When ordered MgSiPSb0.5As0.5 [#1] is calculated with MACE-MPA-0+D3(BJ) (machine-learned potential), the K_0 is 74 GPa. We ran PET-OMat-S (machine-learned potential) on LiBaAlBi2 [#119] and found that its K_0 is 31 GPa. When ordered Sr0.5Ca0.5Al0.5Ga0.5 [#216] is calculated with HSEsol, the K_0 is 36 GPa. When Nb4MoN5 [#38] is calculated with DFT (PBEsol), the K_0 is 347 GPa. When ordered Cd0.8Zn0.2S0.2Te0.8 [#160] is calculated with PET-MAD-S 1.6 (machine-learned potential), the K_0 is 42 GPa. We ran PET-OMat-S (machine-learned potential) on Zr8FeNiCo2 [P422] and found that its K_0 is 112 GPa. We ran PET-OMAD-S (machine-learned potential) on VMo3 [#225] and found that its K_0 is 240 GPa. We ran PET-OMat-S (machine-learned potential) on Cs3Au2I [#71] and found that its K_0 is 7 GPa. We ran PET-OMat-S (machine-learned potential) on Au2AgGa2 [#164] and found that its K_0 is 77 GPa. When CoIn2 [#123] is calculated with SevenNet-0 (machine-learned potential), the K_0 is 95 GPa. We ran PET-OMat-S (machine-learned potential) on Ni2AuCu [P4/mmm] and found that its K_0 is 174 GPa. When PbCdSnS3 [P3m1] is calculated with PET-OMat-S (machine-learned potential), the K_0 is 57 GPa.